Crystal	Case	Method	Remark	Out-of-plane polar cation-anion offset in cation plane 2 [Å]	Out-of-plane polar cation-anion offset in cation plane 3 [Å]	Out-of-plane polar cation-anion offset in cation plane 4 [Å]	Out-of-plane polar cation-anion offset in cation plane 5 [Å]	Out-of-plane polar cation-anion offset in cation plane 6 [Å]	Out-of-plane polar cation-anion offset in cation plane 7 [Å]
a shorted capacitor of polar (Pca21) HfO2 (001) between Ti-ended TiN(111) electrodes	8 cation planes thick, rock-salt TiN strained to fit the film, abrupt single-domain model, polarization counted from cubic fluorite, with 1/2 F added for each outermost cation at its top interface, polarized away from the top interface, planes counted from the interface that the polarization points away from	r2SCAN+rVV10	not checked against measurements	0.27	0.28	0.29	0.29	0.29	0.29